DFT results

- amorphous SiO2 film surface with an areal OH density of 4.1/nm², reaction O-[C6H12BO2]* + MoCl5 → O-MoCl4* + [C6H12BO2]Cl at a full inhibitor layer of pinacolborane (bound by HBpin + H* → BC6H12O2* + H2; 2.8 per nm²), less one molecule per cell,, A = 1.45 nm² per cell: r²SCAN+rVV10 (remark: one patch of a glass that a learned potential made; the slab has a lower form) transition-state B–Cl distance (reacting atoms) 1.90 Å, transition-state Mo–O distance (reacting atoms) 2.05 Å, transition-state B–O distance (reacting atoms) 2.08 Å, transition-state Mo–Cl distance (reacting atoms) 2.51 Å